First-principles data

Within PBE, GeSnO4 (F-43m) is found to have a bulk modulus of 89 GPa.
Within MACE-MPA-0 (machine-learned potential), Fe6PtCo (P4/mmm, No. 123) (+1.5% (110) biaxial strain) is found to have an energy relative to the unstrained cell of 3.775 meV/atom and a mean in-plane stress, positive in tension of 3.291 GPa.
CdSnP2 (R3m) (-2.4% uniaxial strain along [1-100], other dimensions held) was studied in PBEsol, where its density of states within about 0.2 eV of the Fermi level equals 0.130 states/eV per atom, its energy relative to the unstrained cell equals 4.532 meV/atom and its uniaxial stress, positive in tension equals -2.266 GPa.
Within PBE, MnFeCoNi5 (Pmm2, No. 25) is found to have a magnetic moment of 1.34 μB per atom.